Calculated properties

- Si(111)-(2×2) with adatoms and rest atoms, originally bare, with an adsorbed HBr density of 7.8 nm⁻², removal of one surface atom as SiBr3(g), surface area of 1.53 nm² per cell: rev-vdW-DF2//r2SCAN+rVV10 (remark: not checked against measurements; a rebuilt layer, which a real surface needn't reach; an upper bound) removal energy at the easiest site found, with any ligands taken from the surface 2.46 eV
- restructured bare (001) surface of monoclinic ZrO₂ following uptake of 8.4 HBr per nm², removal of one surface atom as H2O(g), surface area of 1.07 nm² per cell: rev-vdW-DF2//r2SCAN+rVV10 (remark: not checked against measurements; a rebuilt layer, which a real surface needn't reach; an upper bound) removal energy at the easiest site found, with any ligands taken from the surface 0.92 eV
- initially bare Al(100), after adsorbing 9.4 Br per nm², removal of one surface atom as AlBr3(g), 1.27 nm² cell: r2SCAN+rVV10 (remark: not checked against measurements; a rebuilt layer, which a real surface needn't reach; an upper bound) removal energy at the easiest site found, with any ligands taken from the surface 1.06 eV
- initially bare W(110), after adsorbing 1.2 Br per nm², removal of one surface atom as W(g), 0.85 nm² cell: RPBE//r2SCAN+rVV10 (remark: not checked against measurements; an upper bound) removal energy at the easiest site found, with any ligands taken from the surface 9.01 eV